Simulation summary

Co5 Pt4 (I4/mmm) by DFT (PBEsol) → 300 K current-weighted mean free path of conduction electrons 28 nm, current spin polarization (majority spin positive) 89 %
B2 Ba1 Ge1 S6 (P1), absolute temperature 300 K by r2SCAN meta-GGA → cutoff frequency for 50% of the phonon heat transport in 100 nm grains 55 cm^-1, cutoff frequency for 90% of the phonon heat transport in 100 nm grains 230 cm^-1
WMo3Se8 (P-6m2) by r2SCAN and r2SCAN+rVV10 → refractive index for light polarized perpendicular to the c axis 3.946, refractive index nc (E ∥ c) 2.579
Eu1 H2 (Pnma) by r2SCAN meta-GGA → percentage change in lattice constant a for a volume change of 1% 0.41, relative change in lattice constant b (%) for a volume expansion of 1% 0.31, % change in c per 1% change in cell volume 0.28
Se7 Te1 Zn8 (F4̄3m) by r2SCAN meta-GGA → strongest IR peak position 196 cm^-1, intensity of the strongest IR band 1766 km/mol, total IR intensity 2736 km/mol, max. polar LO freq. 242 cm^-1
half-Heusler HfIrSb by r2SCAN meta-GGA → powder d_eff 122 pm/V, maximum SHG coefficient d for parallel pump and harmonic polarizations 167 pm/V, optical index n 3.781, Miller's rule coefficient Δ 0.052 pm/V
Cu2InCrO4 (P-3m1), at 600 K by r2SCAN+U → phonon thermal conductivity 14 W/mK, phonon thermal conductivity of the isotopically pure crystal 14 W/mK, lattice thermal conductivity κL for 100 nm grains 8.0 W/mK, phonon thermal diffusivity Dph 4.3 mm²/s, ρc_v 3.14 MJ/(m³ K), heat-capacity-weighted anharmonic phonon linewidth as a percentage of frequency 2.8
SrCeN2 (R-3m) by r2SCAN meta-GGA → vib. free energy (50 K) 42 meV/atom, vib. free energy (100 K) 40 meV/atom, vib. free energy (200 K) 25 meV/atom, vib. free energy (298 K) 1 meV/atom, vib. free energy (600 K) -113 meV/atom, vib. free energy (1000 K) -323 meV/atom